Formula & Case & Theory & Remark & ¹¹⁵In quadrupolar coupling constant C_Q [MHz] \\
\hline
melt-quenched amorphous InGaZnO$_4$ (quench rate 270 K/ps) & In atom (bonded to 5 O; 3.24 Å from the defect) at interstitial H (charge +1; as a hydroxyl; nearest metals Ga at 2.5 Å, In at 2.7 Å, Zn at 3.0 Å, In at 3.2 Å and Ga at 3.6 Å) & LAK on r²SCAN geometries & such values missed their lab check, which had only other elements; a learned potential made the glass & 301 \\